CdYAl4 in Immm by SG4 -> formation energy per atom -0.2 eV atom⁻¹
CrTi2SiC4 in P3m1 by LDA (remark: doubtful: it includes the strain energy of another functional's geometry) -> formation energy per atom 0.1 eV atom⁻¹
tantalum cobalt sulfide (TaCo$_3$S$_4$) in P-43m by r2SCAN (remark: not the ground state) -> formation energy per atom -0.6 eV atom⁻¹
rubidium lithium technetium oxide (Rb$_2$LiTcO$_4$) in I-4 by PBEsol -> formation energy per atom -1.6 eV atom⁻¹
scandium indium gallium nitride (Sc$_3$In$_2$GaN$_6$) in P-3m1 by PET-OMAD-S (machine-learned potential) -> formation energy per atom -1.0 eV atom⁻¹
Cu-Pt compound Cu$_4$Pt in C2/m by PBEsol (remark: doubtful: it relaxed to a cell whose proportions differ from the given one's by over 8%) -> formation energy per atom -0.1 eV atom⁻¹
Ca-Ni-Cu compound CaNiCu$_2$ in R3m by LAK (remark: doubtful: it includes the strain energy of another functional's geometry) -> formation energy per atom 0.0 eV atom⁻¹
cesium barium antimonide (CsBaSb) in P4/nmm by PET-OMat-S+D3(BJ) (machine-learned potential) -> formation energy per atom -0.7 eV atom⁻¹